First-principles data

| Formula | Space group | Case | Theory | Result |
|---|---|---|---|---|
| pyrochlore O7Y2Zr2 | - | (211) facet | r2SCAN meta-GGA | surface energy γ 1.66 J/m2 |
| Nb7Ti | No. 139 | (114) facet | DFT-LDA | surface energy γ 2.33 J/m2 |
| Mg3Nb2O8 | C2/m | - | r2SCAN meta-GGA | theoretical band-gap energy 4.93 eV |
| Co2Dy3In2 | No. 65 | (010) facet | r2SCAN meta-GGA | r2SCAN molecular adsorption energy of H2 -0.10 eV |
| Hf5N3Sc | No. 12 | - | RPBE | RPBE-calculated hydrogen adsorption energy ΔE_H* -1.20 eV |
| Al2CS | P-3m1 | - | the study of doping limits (r²SCAN+rVV10, against HSE06's band edges) | p-type doping limit above the VBM 0.62 eV; n-type doping limit below the CBM 0.32 eV; max(n-type doping limit below CBM, p-type doping limit above VBM) 0.62 eV |
| Cd3Cu8NbSe8Sn4Te8 | No. 8 | - | r²SCAN+rVV10 | elastic shear modulus 16 GPa; modulus of elasticity 44 GPa |
| Fe14MnSi | No. 65 | (001) facet | r2SCAN meta-GGA | H adsorption energy (r2SCAN) -0.77 eV; E_ads of CH3 (r2SCAN) 0.12 eV; r2SCAN adsorption energy of H relative to that of CH3 -0.89 eV |
| Cu2MgIn2S5 | Cm | - | HSE06 hybrid DFT | theoretical minimum direct band gap 1.26 eV; theoretical Eg (with SOC) 1.25 eV |
| NdCu3S3 | P-31m | (11-22) surface | r2SCAN meta-GGA | surface energy γ 0.52 J/m2 |
| PbMg16Ti7O32 | C2 | - | r²SCANh | theoretical Eg (with SOC) 4.64 eV; density 3.96 g/cm3; E_compound − E_competing phases 15 meV atom⁻¹ |
| BO4V | No. 82 | - | r²SCAN+U | magnetic moment 0.00 μB per atom |